Simulation summary

BaMgHg2Al2 [P-3m1] by HSE => computed band gap 0.00 eV
monoclinic PbSi4C3Ge2 [Cm] by HSE12 (remark: doubtful) => computed band gap 0.44 eV
BaNbSbO6 [Cm] by HSE => computed band gap 4.69 eV
Cu2Si [Fm-3m] by DFT-LDA => computed band gap 0.00 eV
hexagonal MgRhSi [P-62m] by BLYP => computed band gap 0.00 eV
hexagonal LaCuSi [P-6m2], using the LaZnSi cell parameters by r²SCAN => computed band gap 0.00 eV
cubic AlSb [F-43m], pressure: 2 GPa by DFT-LDA => computed band gap 1.12 eV [measured: AlSb (sphalerite, F-43m) at ambient pressure: band gap = 1.6 eV (298 K)]
trigonal ordered Mg0.5Cd0.5S0.5Se0.5 [P3m1], -1.5% (0001) biaxial strain, out-of-plane dimension fixed by DD-PBE0 => computed band gap 2.61 eV
ScZrAl [P4/nmm] by HISS => computed band gap 0.00 eV
rhombohedral ScI3 [R-3], +3% biaxial strain parallel to (0001) by DD-RSH-CAM => computed band gap 4.01 eV
trigonal YInGa [P3m1] by r²SCAN (remark: doubtful: it relaxed to a cell whose proportions differ from the given one's by over 8%) => computed band gap 0.00 eV
TiWRuAl3 [Amm2] by HSE => computed band gap 0.00 eV